Computed values

* 4H-SiC in #186, complex of substitutional B on the C site and substitutional S on the C site, 4H polytype, charge 0, spin 1/2, on the hexagonal site of C and the quasi-cubic site of C, about C1 symmetry, nucleus: S with 4 Si at 2.16 to 2.28 Å, part of the defect, 2.28 Å from the atom with the most spin: HSE (remark: probably depends on the cell's size; the isotropic part lacks core polarization) ³³S HFC tensor principal component (smallest in magnitude) 49.5 MHz, ³³S A-tensor eigenvalue with the middle absolute value 50.6 MHz, largest-magnitude principal value of the ³³S hyperfine tensor 55.0 MHz